| Compound | Space group | Case | Theory | Result |
|---|---|---|---|---|
| tetragonal Zn₂AgZr₃ | P4/mmm, No. 123 | -1.6% equibiaxial strain in (001) | PET-MAD-S 1.6 (machine-learned potential) | V/N 19 Å3/atom |
| LaYV2O8 | I-4m2 | - | SOGGA11-X | V/N 14 Å3/atom |
| rhombohedral MgCaSe₂ | R3̄m, No. 166 | - | PBEsol+D3(BJ) | directionally averaged hole effective mass (harmonic mean) 0.377 mₑ |
| Sc2S3 | R-3 | at 1 GPa | r2SCAN+D3(BJ) | minimum optical phonon frequency ω_min at the Γ point (imaginary modes negative) 131.6 cm^-1; average high-frequency dielectric constant 7.131; directionally averaged long-wavelength refractive index 2.671; ne − no -0.119 |
| Ba2CaB2Se6 | C2/m | - | DFT-r2SCAN | formation energy from the elements -1.4 eV per atom |
| orthorhombic SnPbSeS | Pmm2, No. 25 | +3% equibiaxial strain in (100) | DFT-HSE06 | computed minimum direct energy gap 0.195 eV |
| orthorhombic GaKCsCl₅ | Imm2, No. 44 | - | r2SCAN+D3(BJ)-ATM | average high-frequency dielectric constant 2.527; directionally averaged long-wavelength refractive index 1.590 |
| trigonal CuScMgP₂ | P3m1, No. 156 | - | DFT-r2SCAN | electronic DOS in a window of about ±0.2 eV centered on the Fermi energy 0.057 states/eV per atom |
| CsCoSe2 | C2/m | - | DFT-r2SCAN | maximum zone-centre phonon frequency ω_max of the modelled cell 264.3 cm^-1 |
| rhombohedral Al₂In₂As₃Sb | R3m, No. 160 | uniaxially strained by +3% along [11̄00] | SG4 | strain energy 4.723 meV/atom; uniaxial normal stress (compression negative) 2.071 GPa |
| rhombohedral BSiPN₄ | R3, No. 146 | +3% equibiaxial strain in (101̄0) | optPBE-vdW | V/N 13 Å3/atom |
| rhombohedral Si₃Ge₁₁ | R3m, No. 160 | - | DFT-r2SCAN | formation energy from the elements 0.0 eV per atom |